BiRu2O6 (P-31m), neutral O vacancy, O-rich / r²SCAN / formation enthalpy: 3.04 eV
LiBiTe2 (R-3m, no. 166), neutral V_{Te}, tellurium-rich environment / r2SCAN+rVV10 / formation enthalpy: 1.94 eV
CuGaGeTe4 (I-4, no. 82), neutral V_{Te}, tellurium-rich environment / r²SCAN / formation enthalpy: 1.76 eV
MgBeSi2N4 (I-4, no. 82), neutral V_{Si}, silicon-rich environment / r²SCAN / formation enthalpy: 9.89 eV
CaVO2 (R-3m), neutral V vacancy, V-rich / r2SCAN+rVV10 / formation enthalpy: 1.68 eV
V2GaN (P63/mmc), neutral Ga vacancy, Ga-rich / r²SCAN / formation enthalpy: 1.90 eV
Ta3Cr3N (Fd-3m, no. 227), neutral V_{N}, nitrogen-rich environment / r²SCAN / formation enthalpy: 3.48 eV
Cu9In11Se20 (I-4, no. 82), neutral V_{In}, indium-rich environment / r²SCAN / formation enthalpy: -1.55 eV